Within binary-encounter-Bethe (BEB) theory on G0W0 levels//ωB97X-D3(BJ), gaseous In(NH2)2 (name: diamidoindium) (remark: not checked against measurements) is found to have a total cross section for ionization by electron impact at 8 eV of 0.0310 Å², a total cross section for ionization by electron impact at 10 eV of 0.416 Å², a total cross section for ionization by electron impact at 12 eV of 1.20 Å², a total cross section for ionization by electron impact at 15 eV of 2.47 Å², a total cross section for ionization by electron impact at 20 eV of 4.60 Å² and a total cross section for ionization by electron impact at 30 eV of 7.47 Å². An N atom (bonded to 6 Ti at 1.97 to 2.46 Å; 2.1 Å from the defect's centre; 4.0 Å into the electrode from the electrode's other outer plane) at interstitial O (3.2 Å into the electrode from the electrode's outer plane) in a stack of non-crystalline HfO2 confined between the (001) faces of two TiN electrodes was studied in r²SCAN (remark: one small model of the interface; the stack has a lower, rebuilt form), where its topological (Bader) charge of N in the ground state equals -1.64 e. A Cl atom (bonded to 3 Ru of the surface; one of 2 alike) of reacted SiMeCl3 (split into CH3ClSi (on O and Ru) and 2 × Cl (on Ru)) on Ru(0001)-(2×2) with 0.25 ML of O in hcp sites (surface concentration Γ = 0.99 nm⁻²) was studied in PBEsol ΔSCF on r2SCAN+rVV10 geometries (remark: its lab check passed, but had no case like this; other products may be lower), where its Cl 2p3/2 core-level binding energy (CLBE, Fermi-level reference, aligned to one measured peak) equals 198.62 eV. Within r2SCAN+rVV10, tetragonal P4mm BaTiO3 (001) grown on a SrO-terminated SrRuO3(001) bottom electrode and capped with a Pt(001) top electrode, in short circuit (17 cation planes thick, ending in TiO2, cubic perovskite SrRuO3 and fcc Pt strained to fit the film, abrupt single-domain model, polarized away from the top interface, reached by spontaneous reversal from the opposite polarity, planes counted from the interface that the polarization points away from) (remark: not checked against measurements) is found to have a Bader charge averaged over the cations in cation plane 13 of 2.29 e, a Bader charge averaged over the cations in cation plane 14 of 1.56 e, a Bader charge averaged over the cations in cation plane 15 of 2.29 e, a Bader charge averaged over the cations in cation plane 16 of 1.56 e and a Bader charge averaged over the cations in cation plane 17 of 2.28 e. An I atom (in I3Ti; bonded to Ti; one of 3 alike) of reacted TiI4 (split into ClI3Ti (with Cl from the slab, with no bond to the surface) and I (on Si)) on Si(100)-(2×1), with one Cl on each dimer atom (coverage 0.85 per nm²) was studied in PBEsol ΔSCF on r2SCAN+rVV10 geometries (remark: not checked against measurements; other products may be lower; less sure, as electrons probably drifted into a level that the hole pulls down), where its core-level I 3d5/2 binding-energy shift (relative to I bonded to Ti in gaseous titanium tetraiodide) equals -0.75 eV. An In atom (bonded to 6 O; to 5 O without the defect; 2.55 Å from the defect) at interstitial H (charge -1; as a hydroxyl; nearest metals In at 2.4 Å, In at 2.5 Å, In at 2.5 Å, In at 2.6 Å and Ga at 3.0 Å) in amorphous indium gallium oxide with an atomic In:Ga ratio of 2:1 was studied in r²SCAN (remark: such values missed their lab check, which had only other elements; a learned potential made the glass; metals trap two of the electrons, and in HSE06 such forms are almost never as stable as charge +1; includes a lasting rearrangement of the glass), where its C_Q(¹¹⁵In) equals 114 MHz and its η_Q equals 0.78. Al(CH2CHCH2)(C2H5)* dissociation to Al(C2H5)* + CH2CHCH2* on NiAl(100)-Al was studied in RPBE//rev-vdW-DF2, where its forward activation barrier from the adsorbed reactant equals 0.10 eV. Within PBEsol on HSE06 geometries, the Cr_{Al} defect in corundum (aluminium oxide) (charge +1, spin 1, about C1 symmetry, nucleus: Al with 6 O at 1.83 to 2.02 Å, 2.83 Å from the atom with the most spin) (remark: the sign means little, as η is near 1) is found to have a ²⁷Al quadrupolar coupling constant of -2.20 MHz.